crystal & space group & system & functional & E_vac − EF [eV] \\
\hline
CoPdSi2 & P2_1/m, monoclinic & (010) face, thickness t = 9.9 Å & GGA-PBE & 4.65 \\